Simulation summary

Compound & Symmetry & System & Functional & Remark & Result \\
\hline
ZrSi2 & Cmcm & (001) surface, 9.1 Å film & r2SCAN+rVV10 & doubtful: it includes the strain energy of another functional's geometry & specific surface energy 1.8 J/m2 \\
WNbS$_2$Se$_2$ & P3m1, #156 & Sb at the S position (SbS) (next to 3 W), on 1 of 8 sublattice sites & DFT-LDA & doubtful: it includes the strain energy of another functional's geometry & energy of substitution 2.4 eV \\
InGaPAs & Cm & (010) surface, 10.2 Å film & DFT (PBEsol) & - & conduction band minimum below the vacuum level 4.2 eV \\
ZrPtSn & F-43m & (110) surface, 11.3 Å film & r2SCAN meta-GGA & - & specific surface energy 1.9 J/m2 \\
(100) PbCaH$_4$ surface & Pmn2$_1$, #31 & t$_{film}$ = 5.4 Å & PET-OMAD-S (machine-learned potential) & - & specific surface energy 0.4 J/m2 \\
TiMoN2 & P-3m1 & (10-10) surface, 9.8 Å film & DFT-LDA & doubtful: it includes the strain energy of another functional's geometry & specific surface energy 2.6 J/m2 \\
FeRh2Sb & I4/mmm & (100) surface, 4.0 Å film & MACE-MPA-0 (machine-learned potential) & - & specific surface energy 1.4 J/m2 \\
SnPbGe$_2$ & P3m1, #156 & - & PBE+D3(BJ) & doubtful: it includes the strain energy of another functional's geometry & ΔH$_f$ 0.2 eV/atom \\